First-principles data

At the r2SCAN on HSE06 geometries level, As on N's site next to Li on Ga's site in wurtzite GaN in P63mc (charge +1, spin 1/2, about C1 symmetry, nucleus: Ga with 4 N at 1.93 to 1.97 Å and 1 Li at 2.58 Å, 4.12 Å from the atom with the most spin) (remark: a lower, rearranged state exists; the isotropic part lacks core polarization; in a test radical the isotropic part was over 25% off the all-electron value) shows an A_iso(⁶⁹Ga) of -25.6 MHz and a ⁶⁹Ga anisotropic hyperfine parameter b (A∥ = a + 2b) of 1.88 MHz.
According to DD-PBE0 on HSE06 geometries, Be on Ga's site next to a vacancy of Ga in beta-Ga2O3 in C2/m (charge -1, spin 1/2, on the Ga site with 4 O at a mean 1.84 Å and the Ga site with 6 O at a mean 2.00 Å, about C1 symmetry, nucleus: Ga with 4 O at 1.81 to 1.85 Å, 4.07 Å from the atom with the most spin) (remark: this charge is never the stable one; the ground state is unsure; the isotropic part lacks core polarization) has an A_iso(⁶⁹Ga) of 4.47 MHz and a ⁶⁹Ga anisotropic hyperfine parameter b (A∥ = a + 2b) of 0.84 MHz.